Calculated properties

- ZrHfS₃Te (space group P2/m), neutral antisite sulfur on the tellurium sublattice (STe), 24 atoms per supercell: HSE06+D3(BJ) calculated E_gap (HOMO-LUMO) 0.092 eV
- CoCuSnBi (space group P3m1), (11-20) surface, 8.1 Å film: HSE12 density of states N(E) averaged over approximately EF ± 0.2 eV 0.410 states/eV per atom
- ZnN₆ (space group C2), neutral nitrogen vacancy defect (VN) (site 8 of 8), 42-site supercell, μ_Zn at the Zn-rich limit: DFT (LDA) (remark: doubtful: it includes the strain energy of another functional's geometry) energy of formation 0.69 eV
- GaAgPt₂ (space group P4/mmm), gallium-site germanium (GeGa), 1/8 substitution: BLYP (remark: doubtful: it includes the strain energy of another functional's geometry) substitution energy 1.15 eV
- AgP3O8 (space group C2/m), (110) surface, 8.2 Å film: DFT (LDA) electron affinity 3.33 eV
- strontium selenite (SrSeO₃) (space group P2₁/m), (100) face, slab thickness = 12.6 Å: HSE12 ionization potential 6.27 eV
- MgPb2Sn2Se5 (space group Imm2): HSEsol calculated minimum direct band gap 0.578 eV, directional harmonic mean hole mass ⟨1/mh*⟩⁻¹ 0.201 m0
- Ge₅Si₃C₂ (space group Imm2): OFR2 density of states N(E) averaged over approximately EF ± 0.2 eV 0.095 states/eV per atom
- IrNi3 (space group P4/mmm), (110) surface, 5.5 Å film: PET-OMat-S (machine-learned potential) specific surface energy 2.41 J/m2
- WMo6 (space group I4/mmm), (101) surface, 9.3 Å film: EAM (force field) specific surface energy 2.59 J/m2
- ZnRuBaP (100) surface (space group P4/nmm), slab thickness = 5.9 Å: BEEF-vdW (remark: doubtful: it includes the strain energy of another functional's geometry) specific surface energy 0.90 J/m2
- PtTi₃O (space group I4/mcm): DFT-r2SCAN density of states N(E) averaged over approximately EF ± 0.4 eV 0.897 states/eV per atom
- scheelite strontium tungstate, tungsten-site platinum (PtW), doped with 25% platinum: DFT-r2SCAN total spin magnetic moment of the cell 2 μB, largest single-site spin moment (m_max) 0.576 μB
- MoWSSe₃, neutral selenium vacancy defect (VSe) (site 1 of 3) in a sheet, 36 atoms per supercell: r2SCAN+D3(BJ)-ATM (remark: doubtful) electron affinity 4.61 eV
- FeK₂GeTe₄ (space group I-42m), iron-site silver (AgFe), 1/4 substitution: GAM total spin magnetic moment of the cell 13 μB, largest single-site spin moment (m_max) 3.423 μB
- ZnPt₉La₃B₂ (space group P-3m1): rev-vdW-DF2 density of states N(E) averaged over approximately EF ± 0.4 eV 0.237 states/eV per atom
- Pd₈Fe₂Sb (100) surface (space group C2/m), slab thickness = 20.0 Å: HSE03 calculated energy band gap 0.00 eV
- Au₃Hf₂ (110) surface (space group P4/nmm), slab thickness = 9.9 Å: DFT-r2SCAN mean nearest-neighbor separation 2.810 angstrom, slab thickness between the outermost nuclei 7.665 angstrom, smallest interatomic separation 2.728 angstrom
- NiMg₂Br₆ (space group C2/m), freestanding sheet, layer count 1: rVV10 calculated energy band gap 1.13 eV
- CuPt₃Co₂ (101) surface (space group P4/mmm), slab thickness = 5.2 Å: DFT-PBEsol specific surface energy 2.23 J/m2
- ScNb2Si2 (space group P4/mbm), neutral Si vacancy, 30-atom cell, from the pure elements: rMS-RPBEl (remark: doubtful: it includes the strain energy of another functional's geometry) energy of formation 3.65 eV
- NiScLaS₃ (space group P2₁/m): LDA+U calculated energy band gap 0.00 eV
- In₂Ti₃Se₆ (010) surface (space group C2/m), slab thickness = 16.0 Å: DFT-HSE06 calculated energy band gap 0.00 eV
- PbCl2-type europium(II) chloride (010) surface, slab thickness = 4.4 Å: DFT-r2SCAN net magnetic moment μ 2.33 μ_B/atom
- AuNiNb₆ (space group Pm-3), neutral gold vacancy defect (VAu), 32-atom supercell, elemental reference states: GAM (remark: doubtful: it includes the strain energy of another functional's geometry) energy of formation 4.14 eV
- BiLi₉Sb₂ (space group Immm): evGW0@r2SCAN calculated energy band gap 1.26 eV
- SnPbMgS₃ (11-20) surface (space group P3m1), slab thickness = 7.9 Å: SCAN+rVV10 ionization potential 4.90 eV
- zircon (ZrSiO₄), silicon-site carbon (CSi), 1/6 substitution: DFT-PBEsol calculated maximum gap around the Fermi energy 4.205 eV, calculated E_gap (HOMO-LUMO) 4.205 eV; vs experiment: undoped ZrSiO4 (body-centred tetragonal, I41/amd): band gap = 6.5 eV (approximate)
- Ga₂CuBa (110) surface (space group Cmcm), slab thickness = 7.8 Å: DFT-PBEsol mean nearest-neighbor separation 2.647 angstrom, slab thickness between the outermost nuclei 6.102 angstrom, smallest interatomic separation 2.411 angstrom
- PdTlF₃ (space group Pm-3m), neutral antisite thallium on the palladium sublattice (TlPd), 40 atoms per supercell: DFT-HSE06 (remark: doubtful: the cells may be in different spin or electronic states, so their differences needn't come from the stated change) density of states N(E) averaged over approximately EF ± 0.4 eV 0.169 states/eV per atom
- Sc₄GaC₂Bi (space group P-6m2), neutral bismuth vacancy defect (VBi), 32 atoms per supercell: WC density of states N(E) averaged over approximately EF ± 0.4 eV 0.472 states/eV per atom
- PbSnPd₄Sc₄ (space group P4/m): MS0 density of states N(E) averaged over approximately EF ± 0.4 eV 0.492 states/eV per atom, energy relative to the composition-weighted average of Sc₂Pd₂Sn and Sc₂Pd₂Pb in their P4/mbm forms -0.256 meV/atom